Q: What does LC-ωPBE-D3(BJ)/SMD//B3LYP-D4 give for the Hf–N bond-breaking reaction of Hf(OH)3-NH2 (a cluster representing an oxidized hafnium nitride surface) with F⁻ in water (3 additional explicit waters, etchant concentration 1 mol/L, via initial coordination of the entering group to the metal) (remark: this method missed its lab check; the metal has fewer neighbors than in many solids, so may react far more easily than its film; the metal may hold too few waters; ωB97M-V's barriers on metals are below measured ones)?
A: The Gibbs free energy barrier at 25 °C (largest rise from the reactants or any preceding minimum) is 48.4 kJ mol⁻¹ and the log10 of the Eyring rate constant per bond (s⁻¹) at 25 °C and 1 M etchant is 4.3.

Task: estimate the ωB97M-V/C-PCM//B3LYP-D4 result for the aqueous cleavage of the Si-Si bond of Si(OSiH3)3-SiH3 (a cluster model of silicon under its native oxide) by water (competing associative path, not the lowest found, 3 extra explicit waters, pure water) (remark: this method missed its lab check).
Answer: Gibbs free energy barrier at 25 °C (largest rise from the reactants or any preceding minimum) 129.2 kJ mol⁻¹

Q: What does DLPNO-CCSD(T)/CBS//B3LYP-D4 plus ωB97M-V/SMD solvation give for the SiF3-NHSiH3 + H2O reaction in aqueous solution (Si–N cleavage, silicon nitride cluster model) (associative pathway in pure water, 3 extra explicit H2O) (remark: this method missed its lab check; ωB97M-V's Si-N barriers are far below those from measured etch rates)?
A: The Gibbs free energy barrier at 25 °C (largest rise from the reactants or any preceding minimum) is 30.8 kJ mol⁻¹ and the base-10 logarithm of the per-bond Eyring rate (s⁻¹) in neat water at 25 °C is 7.4.

Q: What does ωB97M-V/SMD//B3LYP-D4 give for Si–N bond rupture upon NH3 attack on the silicon nitride model compound Si(NH2)3-NHSiH3 in aqueous media (3 additional explicit water molecules, 1 M etchant, associative mechanism) (remark: this method missed its lab check; ωB97M-V's Si-N barriers are far below those from measured etch rates)?
A: The Gibbs free energy barrier at 25 °C (largest rise from the reactants or any preceding minimum) is 109.7 kJ mol⁻¹, the log10 of the Eyring rate constant per bond (s⁻¹) at 25 °C and 1 M etchant is -6.4 and the common logarithm of the per-bond second-order rate constant k2 in L mol⁻¹ s⁻¹ (Eyring theory, 25 °C, infinite dilution) is -6.4.

Q: What does PBE0-D3(BJ)/SMD//B3LYP-D4 give for the aqueous cleavage of the Si-N bond of SiH(OH)2-NHSiH3 (a cluster model of silicon nitride) by water (helped by H3PO4) (3 further explicit waters, etchant at 1 mol/L, associative path) (remark: this method missed its lab check; ωB97M-V's Si-N barriers are far below those from measured etch rates)?
A: The Gibbs free energy barrier at 25 °C (largest rise from the reactants or any preceding minimum) is 42.9 kJ mol⁻¹ and the log10 of the Eyring rate constant per bond (s⁻¹) at 25 °C and 1 M etchant is 5.3.

Task: estimate the r²SCAN-D4/SMD//B3LYP-D4 result for the hydrolysis of the Si-Si bond in Si(SiH3)2F-SiH3 (a cluster model of silicon) in aqueous solution (competing associative path, not the lowest found, 3 extra explicit waters, pure water) (remark: this method missed its lab check).
Answer: Gibbs free energy barrier at 25 °C (largest rise from the reactants or any preceding minimum) 101.1 kJ mol⁻¹

Q: What does r²SCAN-D4/SMD//B3LYP-D4 give for the breaking of the Sn-O bond in a cluster model of SnO2, Sn(OH)3-OSn(OH)3, on reaction with HF in the aqueous phase (no further explicit waters, etchant at 1 mol/L, a path on which the metal first binds the new group) (remark: this method missed its lab check; the metal has fewer neighbors than in many solids, so may react far more easily than its film; the metal may hold too few waters; ωB97M-V's barriers on metals are below measured ones; forms with a further bridge, which can be much lower, were left out)?
A: The Gibbs free energy barrier at 25 °C (largest rise from the reactants or any preceding minimum) is 56.9 kJ mol⁻¹ and the log10 of the Eyring rate constant per bond (s⁻¹) at 25 °C and 1 M etchant is 2.8.

Q: What does PBE0-D3(BJ)/SMD//B3LYP-D4 give for HF-mediated water attack that cleaves the Si–O bond of Si(CH3)3-OSiH3 (a molecular model of a low-κ organosilicate) in aqueous solution (reactants plus 3 explicit H2O, etchant conc. 1 M, direct non-adduct route) (remark: this method missed its lab check)?
A: The Gibbs free energy barrier at 25 °C (largest rise from the reactants or any preceding minimum) is 111.7 kJ mol⁻¹ and the log10 of the Eyring rate constant per bond (s⁻¹) at 25 °C and 1 M etchant is -6.8.

Q: What does r²SCAN-D4/SMD//B3LYP-D4 give for the aqueous cleavage of the Si-O bond of Si(CH3)2(CH2OC(O)(C(CH3)(=CH2)))-OCH2CH3 by OH⁻ (3 additional explicit water molecules, 1 M etchant, associative mechanism) (remark: this method missed its lab check)?
A: The Gibbs free energy barrier at 25 °C (largest rise from the reactants or any preceding minimum) is 54.7 kJ mol⁻¹ and the log10 of the Eyring rate constant per bond (s⁻¹) at 25 °C and 1 M etchant is 3.2.

Q: What does ωB97M-V/SMD//B3LYP-D4 give for the aqueous cleavage of the Si-Br bond of Si(SiH3)3-Br (a cluster model of silicon after a halogen's etch) by water (helped by NH4⁺) (3 further explicit waters, etchant at 1 mol/L, associative path) (remark: this method missed its lab check)?
A: The Gibbs free energy barrier at 25 °C (largest rise from the reactants or any preceding minimum) is 35.1 kJ mol⁻¹, the log10 of the Eyring rate constant per bond (s⁻¹) at 25 °C and 1 M etchant is 6.6 and the common logarithm of the per-bond second-order rate constant k2 in L mol⁻¹ s⁻¹ (Eyring theory, 25 °C, infinite dilution) is 6.6.

Task: estimate the ωB97M-V/SMD//B3LYP-D4 result for the aqueous oxidation of the Si-Si bond of SiH(OH)-SiH2 in the ring SiH(OH)(SiH2)4 (a cluster model of amorphous silicon) by H2O2 (3 further explicit waters, etchant at 1 mol/L, an alternative to the lowest path found, multistep oxidation) (remark: this method missed its lab check).
Answer: Gibbs free energy barrier at 25 °C (largest rise from the reactants or any preceding minimum) 87.1 kJ mol⁻¹

Q: What does ωB97M-V/C-PCM//B3LYP-D4 give for the aqueous Si(OH)3-OSiH3 + H2PO4⁻ reaction (Si–O cleavage, SiO2 cluster model) (3 extra explicit H2O, [etchant] = 1 M, associative alternative to the lowest pathway found) (remark: this method missed its lab check)?
A: The Gibbs free energy barrier at 25 °C (largest rise from the reactants or any preceding minimum) is 59.4 kJ mol⁻¹.

Q: What does ωB97M-V/C-PCM//B3LYP-D4 give for the aqueous Si(OH)F2-OSi(OH)3 + HF2⁻ reaction (Si–O cleavage, SiO2 cluster model) (3 additional explicit water molecules, 1 M etchant, associative mechanism) (remark: this method missed its lab check)?
A: The Gibbs free energy barrier at 25 °C (largest rise from the reactants or any preceding minimum) is 44.9 kJ mol⁻¹ and the log10 of the Eyring rate constant per bond (s⁻¹) at 25 °C and 1 M etchant is 4.9.

Q: What does LC-ωPBE-D3(BJ)/SMD//B3LYP-D4 give for aqueous ring-opening hydrolysis of Si(OH)2NH(SiH2NH)2 (a cluster representing silicon nitride) via H3PO4-assisted Si–N cleavage at Si(OH)2-NH (3 extra explicit H2O, [etchant] = 1 M, associative alternative to the lowest pathway found) (remark: this method missed its lab check; ωB97M-V's Si-N barriers are far below those from measured etch rates)?
A: The Gibbs free energy barrier at 25 °C (largest rise from the reactants or any preceding minimum) is 47.8 kJ mol⁻¹.

Task: estimate the LC-ωPBE-D3(BJ)/SMD//B3LYP-D4 result for the Si-C bond-breaking step in wet etching of low-k SiCOH (modeled by the Si(CH3)2(OH)-CH3 cluster) by aqueous OH⁻ (reactants plus 3 explicit H2O, etchant conc. 1 M, direct non-adduct route) (remark: this method missed its lab check; B3LYP-D4 and ωB97M-V disagree, so the saddle may be misplaced).
Answer: Gibbs free energy barrier at 25 °C (largest rise from the reactants or any preceding minimum) 161.8 kJ mol⁻¹ and log10 of the Eyring rate constant per bond (s⁻¹) at 25 °C and 1 M etchant -15.6

Q: What does LC-ωPBE-D3(BJ)/SMD//B3LYP-D4 give for the Si-O bond-breaking step in wet etching of low-k SiCOH (modeled by the Si(OSiH3)2(CH3)-OSiH3 cluster) by HF in water (3 additional explicit water molecules, 1 M etchant, associative mechanism) (remark: this method missed its lab check)?
A: The Gibbs free energy barrier at 25 °C (largest rise from the reactants or any preceding minimum) is 73.7 kJ mol⁻¹ and the log10 of the Eyring rate constant per bond (s⁻¹) at 25 °C and 1 M etchant is -0.1.

Q: What does LC-ωPBE-D3(BJ)/SMD//B3LYP-D4 give for the breaking of the Ge-O bond in a cluster model of GeO2, GeCl2(OH)-OGeH3, on reaction with HCl in the aqueous phase (with 3 extra water molecules treated explicitly, 1 mol L⁻¹ preassembled etchant, via an associative pathway) (remark: this method missed its lab check)?
A: The Gibbs free energy barrier at 25 °C (largest rise from the reactants or any preceding minimum) is 44.1 kJ mol⁻¹ and the decadic logarithm of the Eyring–Polanyi rate per bond in s⁻¹ at 25 °C with the pre-formed etchant complex at 1 mol dm⁻³ is 5.1.

Q: What does ωB97M-V/SMD//B3LYP-D4 give for the aqueous cleavage of the Si-H bond of SiH(SiH3)2-H (a cluster model of silicon) by F⁻ (4 further explicit waters, etchant at 1 mol/L, associative path) (remark: this method missed its lab check)?
A: The Gibbs free energy barrier at 25 °C (largest rise from the reactants or any preceding minimum) is 112.0 kJ mol⁻¹, the log10 of the Eyring rate constant per bond (s⁻¹) at 25 °C and 1 M etchant is -6.8 and the common logarithm of the per-bond second-order rate constant k2 in L mol⁻¹ s⁻¹ (Eyring theory, 25 °C, infinite dilution) is -6.8.

Q: What does r²SCAN-D4/SMD//B3LYP-D4 give for the aqueous cleavage of the Zr-N bond of Zr(OH)3-NHZr(OH)3 (a cluster model of the oxidised surface of a nitride of Zr) by water (3 further explicit waters, in pure water, hydrolysis) (remark: this method missed its lab check; rough, as its top isn't a saddle; the metal has fewer neighbors than in many solids, so may react far more easily than its film; the metal may hold too few waters; ωB97M-V's barriers on metals are below measured ones; forms with a further bridge, which can be much lower, were left out)?
A: The Gibbs free energy barrier at 25 °C (largest rise from the reactants or any preceding minimum) is 40.9 kJ mol⁻¹ and the base-10 logarithm of the per-bond Eyring rate (s⁻¹) in neat water at 25 °C is 5.6.

Task: estimate the ωB97M-V/C-PCM//B3LYP-D4 result for the aqueous cleavage of the Si-O bond of Si(OSiH3)2(SiH3)-OSiH3 (a cluster model of silicon's native oxide) by HF2⁻ (3 additional explicit water molecules, 1 M etchant, associative mechanism) (remark: this method missed its lab check).
Answer: Gibbs free energy barrier at 25 °C (largest rise from the reactants or any preceding minimum) 57.3 kJ mol⁻¹ and log10 of the Eyring rate constant per bond (s⁻¹) at 25 °C and 1 M etchant 2.8

Task: estimate the ωB97M-V/C-PCM//B3LYP-D4 result for the aqueous cleavage of the B-O bond of B(OH)2-OPO(OH)2 (a cluster model of borophosphosilicate glass) by HF with H3O⁺ (reactants plus 3 explicit H2O, preformed etchant complex conc. 1 M, associative mechanism, alt. to lowest path found) (remark: this method missed its lab check).
Answer: Gibbs free energy barrier at 25 °C (largest rise from the reactants or any preceding minimum) 39.4 kJ mol⁻¹

Q: What does r²SCAN-D4/SMD//B3LYP-D4 give for the breaking of the Ge-Ge bond by HF in aqueous solution (SiGe modeled as the cluster Ge(GeH3)(SiH3)(OH)-GeH3) (3 additional explicit water molecules, 1 M etchant, direct pathway without an adduct, not the lowest path found) (remark: this method missed its lab check; rough, as a constrained structure stands in for a saddle; ωB97M-V's barriers for Ge and SiGe are far above those from measured etch rates)?
A: The Gibbs free energy barrier at 25 °C (largest rise from the reactants or any preceding minimum) is 135.5 kJ mol⁻¹.

Task: estimate the ωB97M-V/C-PCM//B3LYP-D4 result for the cleavage of the Si-O bond in SiH2(SiH3)-OH (Si cluster model) by aqueous H3PO4 (3 additional explicit water molecules, 1 M etchant, associative mechanism) (remark: this method missed its lab check).
Answer: Gibbs free energy barrier at 25 °C (largest rise from the reactants or any preceding minimum) 53.4 kJ mol⁻¹ and log10 of the Eyring rate constant per bond (s⁻¹) at 25 °C and 1 M etchant 3.4

Q: What does r²SCAN-D4/SMD//B3LYP-D4 give for the aqueous cleavage of the In-N bond of In(OH)2(H2O)-NHIn(OH)2(H2O) (a cluster model of InN) by acid hydrolysis with H3O⁺ (3 further explicit waters, etchant at 1 mol/L, hydrolysis) (remark: this method missed its lab check; the metal has fewer neighbors than in many solids, so may react far more easily than its film; the metal may hold too few waters; ωB97M-V's barriers on metals are below measured ones; forms with a further bridge, which can be much lower, were left out)?
A: The Gibbs free energy barrier at 25 °C (largest rise from the reactants or any preceding minimum) is 72.4 kJ mol⁻¹ and the log10 of the Eyring rate constant per bond (s⁻¹) at 25 °C and 1 M etchant is 0.1.